First-principles data

crystal, space group, system, functional, remark, result
CsPrS2, "R-3m, no. 166", "magnesium atom occupying a praseodymium lattice site, under the most favorable growth conditions for the defect", r²SCAN+rVV10 with HSE06 band edges, further charges may be stable, formation energy at the VBM for charge state +3 -0.29 eV; formation energy at the VBM for charge state +2 0.50 eV; formation energy at the VBM for charge state +1 0.95 eV; formation energy at the VBM for charge state -1 2.60 eV
InGaAs2, "I-42d, no. 122", arsenic-on-indium antisite defect, DD-RSH-CAM, -, (+/2+) CTL above the VBM 0.37 eV; (+/2+) CTL below the CBM 0.62 eV; (0/+) CTL above the VBM 0.74 eV; donor ionization energy (0/+) 0.26 eV
D03 Fe3Ge, -, "(100) facet, top layer 2 Fe, then FeGe and, on the other side, top layer FeGe, then 2 Fe", DFT-r2SCAN, -, mean surface energy γ 1.90 J m⁻²; mean tensile surface stress averaged over in-plane directions 2.6 N/m
Ti5Se4, I4/m, "(310) surface, ending in Se over Ti, Se and Ti", DFT-r2SCAN, -, surface energy per unit area 0.7 J m⁻²
florenskyite (TiFeP), -, "(100) facet, top layer a half-occupied layer of Ti, then Ti and, on the other side, top layer a half-occupied layer of Ti, then Fe", DFT-r2SCAN, -, mean surface energy γ 2.49 J m⁻²; mean tensile surface stress averaged over in-plane directions 0.0 N/m
AgCu3O2, "R-3m, no. 166", "(02-21) facet, top layer O, then AgCu3", DFT-r2SCAN, -, "surface relaxation Δz of the outer O atoms (relative to the slab center, outward positive) 0.03 Å"
gadolinium indate, "P63cm, no. 185", "neutral vacancy on the indium sublattice, indium-rich environment", DFT-r2SCAN, -, ΔE_f without atomic relaxation 9.54 eV; total magnetic moment change ΔM -1 Bohr magnetons
Ru5Pt, "P-62m, no. 189", "(10-11) facet, top layer a half-occupied layer of Ru, then Ru, Ru and Pt", DFT-r2SCAN, -, surface energy per unit area 3.2 J m⁻²
cubic perovskite strontium hafnate, -, "(210) facet, top layer a half-occupied layer of SrO, then HfO2, from the bulk band edges", DFT-HSE06, -, conduction band minimum below the vacuum level 0.0 eV
Ag3BiO4, "P-43n, no. 218", -, DFT-r2SCAN, -, V/N 14 A^3/atom
SrCu2GeSe4, Ama2, "Cu on Sr's site, in the growth that favours it most", r²SCAN with HSE06 band edges, -, formation energy at the VBM for charge state 0 1.76 eV; formation energy at the VBM for charge state -1 1.85 eV; formation energy at the VBM for charge state -3 5.55 eV
Mg3P2, Ia-3, "P vacancy, site 8a at 0 0 0", DFT-HSE06, -, (2+/3+) CTL above the VBM 0.51 eV; (2+/3+) CTL below the CBM 1.74 eV; (+/2+) CTL above the VBM 0.65 eV; (+/2+) CTL below the CBM 1.59 eV; (0/+) CTL above the VBM 2.12 eV; donor ionization energy (0/+) 0.13 eV
MgAl2SiN4, I-42m, "(110) surface, ending in MgSiN2 over N, from the bulk band edges", DFT-r2SCAN, -, ionisation energy 5.7 eV
ScCo3C, "Pm-3m, no. 221", "(110) facet, top layer 2 Co, then ScCoC", DFT-r2SCAN, -, work function 4.2 eV
Na3Cd2AsO6, "C2/m, no. 12", vanadium atom occupying a cadmium lattice site, DD-RSH-CAM, further charges may be stable, (2+/3+) CTL above the VBM 1.01 eV; (2+/3+) CTL below the CBM 3.56 eV; (+/2+) CTL above the VBM 1.36 eV; (+/2+) CTL below the CBM 3.21 eV
B1 magnesium oxide, -, vacancy-nitrogen pair (V_Mg–N_O), PBE0, N_O–v_Mg(+3) can rearrange into a lower defect; N_O–v_Mg can rearrange into a lower defect, (+/3+) CTL above the VBM 1.38 eV
hexagonal gallium(III) sulfide, -, interstitial gallium, r²SCAN with HSE06 band edges, -, "zero-phonon line energy E_ZPL for capture of an electron by the defect with charge +2 1.48 eV; relaxation energy E_rel (electron capture, initial charge +2) 1.01 eV; mean phonon energy E_ph for capture of an electron by the +2 charge state 17 meV; lower-bound estimate of the Huang–Rhys parameter S for electron trapping in charge state +2 58.5; classical NMP barrier (e⁻ capture, initial charge state +2) 0.06 eV"
Hf3ZrS8, "R-3m, no. 166", aluminum atom occupying a hafnium lattice site, DFT-HSE06, -, (-/+) CTL above the VBM 0.35 eV; (-/+) CTL below the CBM 1.35 eV
CeHf3O8, P-1, "(010) surface, ending in O over O and O", DFT-r2SCAN, -, surface energy per unit area 1.3 J m⁻²
Mg2B25, "P-4n2, no. 118", "neutral vacancy on the magnesium sublattice, 2c position, (x, y, z) = (0, 0.5, 0.25), magnesium-rich environment", DFT-r2SCAN, -, ΔE_f without atomic relaxation 3.09 eV; total magnetic moment change ΔM -1.7 Bohr magnetons
Mg2CdSeS2, "Cmc21, no. 36", "indium atom occupying a cadmium lattice site, under the most favorable growth conditions for the defect", r²SCAN+rVV10 with HSE06 band edges, further charges may be stable, formation energy at the VBM for charge state +1 -1.90 eV; formation energy at the VBM for charge state -1 4.12 eV
HgZnTe2, "I-42d, no. 122", "(102) facet, top layer Te, then Hg2Zn2Te2", r²SCAN+rVV10, -, azimuthally averaged tensile surface stress 0.3 N/m
NdMnPO, "P4/nmm, no. 129", "(101) facet, top layer P, then MnO", DFT-r2SCAN, 4f moments left out, m_loc of the uppermost Mn sites 3.81 Bohr magnetons
WO3, Pbcn, "(110) surface, ending in WO over 2 O", DFT-r2SCAN, -, "surface relaxation Δz of the outer W atoms (relative to the slab center, outward positive) -1.14 Å; surface relaxation Δz of the outer O atoms (relative to the slab center, outward positive) 0.49 Å"